Simulation summary

AlHI2 adsorbed on Al/Ir-terminated IrAl(110)
functional: r²SCAN+rVV10//rev-vdW-DF2
remark: the same calculation in rev-vdW-DF2 missed its lab check on binding energies; a bond is so stretched that an adsorbate may be little more than its pieces; some starts fell apart, so it may be short-lived
harmonic ΔG_ads at 200 °C, 10 Pa: -2.34 eV
harmonic ΔG_ads at 300 °C, 10 Pa: -2.07 eV
harmonic ΔG_ads at 400 °C, 10 Pa: -1.81 eV

the gas-phase reaction Co(iPr-amd)3 → Co(iPr-amd)2 + iPr-amd, iPr-amd: N,N'-diisopropylacetamidinato
functional: a collision-limit estimate on ωB97M-V//PBE0-D3(BJ)
remark: not checked against measurements; the functionals disagree widely
log10(k∞,max/s⁻¹) at 200 °C: 7.4
log10(k∞,max/s⁻¹) at 300 °C: 10.3
log10(k∞,max/s⁻¹) at 400 °C: 12.3

second intermediate in the aqueous cleavage of the Sn-O bond of Sn(CH3)(OH)2-OSn(OH)2CH3 (a cluster model of a tin-oxo resist) by HF2⁻ with NH4⁺, 3 further explicit waters, etchant at 1 mol/L, its parts already together, a path on which the metal first binds the new group; at this point: with the bond whole and a new group other than water on the metal
functional: ωB97M-V/SMD//B3LYP-D4
Sn-O Wiberg bond order (bond to the leaving group): 0.49
charge of the central Sn in Knizia's intrinsic atomic orbital scheme: 1.88 e
IAO charge q(O) of the leaving atom: -1.02 e

the reaction H2* → 2 H* on Ru(0001) precovered with 1.3 (EtCp) per nm², 1.59 nm² cell
functional: rev-vdW-DF2
TS bond distance of the cleaving H–H bond: 1.14 Å
ν‡ (magnitude of the imaginary frequency, fixed slab): 696 cm⁻¹
net Bader charge of the adsorbate at the transition state: -0.14 e
ΔZPE‡ (forward): -0.06 eV

interstitial F in amorphous In-Ga-Zn oxide (In:Ga:Zn = 1:1:2), charge -1, as a fluoride ion, with F bonded to In at 2.14 Å, In at 2.17 Å
functional: r2SCAN meta-GGA
remark: a learned potential made the glass
wavenumber of the highest harmonic normal mode of the defect in a frozen host: 380 cm⁻¹
QTAIM charge of that F atom: -0.79 e

a-InGaZnO4 model prepared by cooling at 3 K/ps, Zn atom (neighbours O at 2.03, 2.06, 2.10, 2.13 and 2.22 Å; H at 1.83 Å; nearest metal Ga at 2.86 Å; 1.83 Å from the defect) at interstitial H (charge 0; as H on metal; nearest metals Zn at 1.7 Å, Zn at 1.8 Å, Ga at 2.9 Å, Zn at 3.4 Å and Zn at 3.5 Å)
functional: LAK on r²SCAN geometries
remark: a learned potential made the glass; this form is never the stable one in HSE06
site-projected s spin magnetisation (PAW sphere): -0.008 electrons
atomic p spin population (PAW sphere): -0.004 electrons
d spin density integrated over the atom's PAW sphere: 0.067 electrons

gaseous [GaHCl2]2
functional: PBE0-D3(BJ)
Ga-H bond length (central atom to ligand): 1.527 Å
smallest Ga-Cl interatomic distance, central atom to ligand: 2.126 Å
longest center-to-ligand Ga-Cl distance: 2.336 Å
intrinsic atomic orbital partial charge on the central gallium: 0.67 e
central-atom Ga charge from Bader charge analysis: 1.48 e
d(M···M), M = central atom: 3.294 Å

fully strained Si0.75Ge0.25(001)-(2×1) on the Si lattice, Cl-covered, in-plane strain −1.0%, reaction H(g) + Cl* → HCl(g) (abstraction by a radical) at a surface Si atom, A = 2.36 nm² per surface cell
functional: transition-state theory on HSE06-D3(BJ)//r²SCAN+rVV10 with a ωB97M-V cluster correction
remark: r2SCAN+rVV10 missed its lab check on barriers; one random arrangement of the alloy
log10 r (r in s⁻¹ per free site), from the gas phase at 1 Torr and 400 °C: 1.9
log10 r (r in s⁻¹ per free site), from the gas phase at 1 Torr and 600 °C: 2.9
log10 r (r in s⁻¹ per free site), from the gas phase at 1 Torr and 800 °C: 3.5
log10 r (r in s⁻¹ per free site), from the gas phase at 1 Torr and 1000 °C: 3.9

Ta(NH2)(HI)I on N-terminated ε-TaN(10-11)
functional: rev-vdW-DF2
remark: some starts fell apart, so it may be short-lived
net QTAIM charge on the adsorbate: 0.31 e
ΔWF on adsorption, 1.12 nm² per adsorbate: -0.54 eV
highest adsorbate normal-mode frequency (harmonic approximation): 3397 cm⁻¹

monoclinic hafnium dioxide in P2_1/c, oxygen divacancy (VO–VO), lowest-energy structure taken separately for each charge
functional: DD-r²SCAN
remark: the pair may not be bound; not checked against measurements
ε(+2/+1) − E_v: 4.02 eV
dε(+2/+1)/dP, referenced to the VBM: -11 meV/GPa
pressure coefficient of the (+2/+1) transition level relative to the conduction band, as depth below the CBM: 19 meV/GPa

gas-phase dissociative electron attachment e⁻ + GeH2MeCl → GeH2Me + Cl⁻
functional: B2GP-PLYP-D3(BJ)//ωB97X-D3(BJ)
remark: not checked against measurements
thermodynamic threshold energy at 0 K: 0.72 eV

MeSO3H adsorbed on amorphous SiO2 with 2.1 OSiMe3 and 2.1 OH per nm², 0.69 intact molecules per nm²
functional: HSE06-D3//r²SCAN+rVV10
remark: not checked against measurements; distant slab atoms move, so it may depend on the cell's size; one small patch, and a learned potential made the glass; the surface is metastable, as it has a lower form
E_slab+ads − E_slab − E_ads,free: -1.00 eV

substitutional Ge at a lattice site 2.3 Å below the stepped Mo(321) surface
functional: r²SCAN+rVV10 on rescaled rev-vdW-DF2 geometries
remark: the same calculation in rev-vdW-DF2 missed its lab check on pure metals
E_sub (Ge replacing Mo, solid Ge and Mo as references): 0.18 eV
segregation energy ΔE_seg referenced to a like site 4.0 Å beneath the surface (negative values favour this site): 0.11 eV

Bi4Ba3Li4 in Immm, crystal structure from r²SCAN, cell edges a, b, c in order of increasing length
functional: PBEsol + Boltzmann transport with a constant mean free path
remark: the same calculation in r2SCAN missed its lab check; without dispersion, so weakly bound layers or chains may lie too far apart; so anisotropic that a polycrystal's value can lie far from the mean
single-band carrier concentration at 295 K from the absolute value of the mean R_H: 0.126 ×10²² cm⁻³
Hall mobility at 295 K divided by the mean free path in nm: 6.42 cm²/Vs

metallic rhodium in Fm-3m, randomly distributed N interstitials, defect-to-lattice-site ratio 2.9:100
functional: DFT (PBEsol)
typical N–N NN distance: 4.56 Å
typical nearest-neighbor distance from N to Rh: 1.98 Å
typical Rh–Rh NN distance: 2.63 Å

two-atom system of uncharged Ga and Pt in free space, classical trajectories on the repulsive branch of the lowest potential curve found, at the stated c.m. energy
functional: scalar-relativistic Hartree-Fock
remark: not checked against measurements
transport cross section at 100 eV: 4.66 Å²
transport cross section at 300 eV: 3.01 Å²
transport cross section at 1000 eV: 1.70 Å²
transport cross section at 3000 eV: 0.953 Å²

atomic O overlayer on the Al-Co co-terminated (110) face of CoAl, in-plane cell area 0.91 nm²
functional: rev-vdW-DF2
remark: not checked against measurements
adsorbate formation energy averaged over the layer, 1.1 nm⁻², with the chemical potential set by O2(g): -3.19 eV
adsorbate formation energy averaged over the layer, 4.4 nm⁻², with the chemical potential set by O2(g): -3.38 eV
adsorbate formation energy averaged over the layer, 6.6 nm⁻², with the chemical potential set by O2(g): -3.39 eV
adsorbate formation energy averaged over the layer, 8.8 nm⁻², with the chemical potential set by O2(g): -3.39 eV
adsorbate formation energy averaged over the layer, 11.0 nm⁻², with the chemical potential set by O2(g): -3.31 eV

SiH2(NHtBu)2 adsorbed on amorphous Al2O3 with 7.2 F per nm², coverage 0.45 per nm², intact
functional: r²SCAN+rVV10
remark: one small patch, and a learned potential made the glass; the surface is metastable, as it has a lower form; a bond of the surface opens
surface distortion energy: 1.28 eV
deformation energy of the adsorbate: 0.55 eV
interaction energy between the deformed adsorbate and the deformed surface: -3.81 eV
change in nonlocal dispersion energy on adsorption: -0.61 eV

monoclinic (P21/c) ZrO2 with Y on 3.12% of cation sites and F on 1.56% of anion sites, cell and ions relaxed to zero stress, single Zr31YO63F SQS cell
functional: r²SCAN+rVV10
remark: not checked against measurements
bulk modulus K (VRH): 170 GPa
Hill average of the shear modulus, μ_H: 91 GPa

solid Ni(C12H28NP2Te)2 (C12H28NP2Te has SMILES CC(C)P(N=P([Te-])(C(C)C)C(C)C)C(C)C), P-1 molecular crystal with 1 formula unit in the primitive unit cell
functional: r²SCAN-D4//rev-vdW-DF2
remark: the same calculation in rev-vdW-DF2 missed its lab check on differences between like compounds
static energy of sublimation ΔE_sub, phonons and molecular vibrations excluded: 177.9 kJ mol⁻¹
molar sublimation enthalpy Δ_subH_m(298 K): 174.5 kJ mol⁻¹
D4 vdW part of the vibrationless sublimation energy: 126.2 kJ mol⁻¹

zincblende aluminium arsenide, Cu interstitial defect (Cu_i), +1 charge state, 1 × 10²⁰ defects per cm³, excluding phonon scattering by free carriers
functional: PBEsol (partly with r²SCAN force constants) + T-matrix and Boltzmann transport
remark: the same calculation in r2SCAN missed its lab check on dopants that give free carriers; the defect's scattering is probably a little low
LTC at 300 K with the defect modelled as massless and altering only the interatomic force constants: 45.9 W/(m·K)

diamond cubic Si in Fd-3m, Te on Si's site, charge +2
functional: r2SCAN meta-GGA
Te self-force constant (same in all directions): 9.7 eV/Å²

Cl-covered Ge(111), reaction SiCl2(g) + Cl* → SiCl3* (insertion in a surface bond) at a surface Ge atom, A = 1.25 nm² per surface cell
functional: HSE06-D3(BJ)//r²SCAN+rVV10 with a ωB97M-V cluster correction
remark: not checked against measurements
pre-reaction adsorption energy, negative when bound: -0.33 eV
reaction energy with the separated reactants as the zero of energy, to the product: -1.46 eV

decomposition of adsorbed SiHN(C(CH3)(NCH(CH3)2))(CH(CH3)2) to adsorbed N,N'-diisopropylacetamidinate and adsorbed SiH on the silicon-terminated (111) surface of CoSi2, iPr-amd: N,N'-diisopropylacetamidinate
functional: harmonic transition-state theory on optB88-vdW//rev-vdW-DF2
remark: the same calculation in rev-vdW-DF2 missed its lab check on barriers
200 °C forward rate constant, log10(k/s⁻¹): 1.7
300 °C forward rate constant, log10(k/s⁻¹): 3.7
400 °C forward rate constant, log10(k/s⁻¹): 5.1
log10 of the reverse reaction rate per site in s⁻¹ at unit coverages and 300 °C: 5.2

gaseous TiClBr2, name: dibromochlorotitanium
functional: ωB97X-D3(BJ)
vibrational zero-point energy: 0.087 eV

loss of Cl⁻ from SeCl3 on gas-phase electron attachment to leave neutral SeCl2
functional: B2GP-PLYP-D3(BJ)//ωB97X-D3(BJ)
remark: not checked against measurements
thermodynamic threshold energy at 0 K: -2.45 eV

copper dialuminide in I4/mcm, substrate-free layer, 0.57 nm thick, parallel to the (110) plane, [1-1-1] transport at 300 K, 5-atomic-layer slab with two Al-terminated surfaces, each cleaved 1.35 Å above the underlying Al layer, top side carrying an ordered H adlayer of 4.9 × 10¹⁴ atoms/cm²
functional: PBEsol on rescaled r²SCAN geometries
remark: not checked against measurements
ballistic-limit G/W: 6.22 G₀/nm
specific ballistic conductance G_b/A: 0.850 ×10¹⁵ S/m²
ballistic conductance per unit area normalised by its bulk value: 0.865
(σ/τ)/(σ/τ)_bulk at equal constant τ: 0.554
fraction of the adsorbate-free film's ballistic conductance along the same lattice direction: 0.761

bare C54-phase TiSi2(001), MoO2Cl2 adsorbed on a full inhibitor layer of pyridine (bound by pyridine → C5H4N* + H*; 3.8 per nm²), less one molecule per cell,, 10 Pa gas pressure, 1.57 nm² cell
functional: transition-state theory on rev-vdW-DF2//r²SCAN+rVV10
remark: not checked against measurements; the slab has a lower form; with estimated vibrations
log10 θ_mol,eq (fractional, non-reactive) at 400 °C: -3.4

Si dangling bond (three Si back bonds) near the interface of HfO2/SiO2/Si(001), 0.6 Å into the Si from interface 4, the lower (001) face of Si against SiO2, total charge 0, reaction: Si• + HF → Si-F + H
functional: LC-ωPBE
remark: one path at one site in one model; the released atom ends up bonded, not free; not checked against measurements
apparent activation energy relative to the separated neutral dangling bond and gas-phase HF: 1.56 eV
E_FS relative to neutral DB + HF(g): 0.04 eV
reaction energy from isolated reactants to isolated products: 0.44 eV

gas-phase ion-pair formation e⁻ + disilazane → SiH3NH⁺ (rearranged) + SiH3⁻ + e⁻
functional: CCSD(T)//ωB97X-D3(BJ)
remark: not checked against measurements
thermodynamic threshold energy at 0 K: 9.10 eV

moly disilicide in I4/mmm, Pt diffusing by the vacancy mechanism, substitutional on the Mo site, paired with V_Mo
functional: PBEsol on r²SCAN geometries
remark: not checked against measurements; may not be converged with the cell's size
solute–vacancy binding energy (positive = attractive): 0.27 eV

amorphous InGaZnO_x (In/Ga/Zn molar ratio 5/1/6), O atom (bonded to 1 In and 3 Zn; 3.89 Å from the defect) at an O vacancy (charge +2; the missing O was bonded to 2 In and 2 Zn; nearest metals In at 2.5 Å, Zn at 2.6 Å, Zn at 2.6 Å, Zn at 2.6 Å and In at 2.7 Å)
functional: HSE06 on r²SCAN geometries
remark: such values missed their lab check; a learned potential made the glass
nuclear quadrupole coupling constant C_Q of ¹⁷O: 2.70 MHz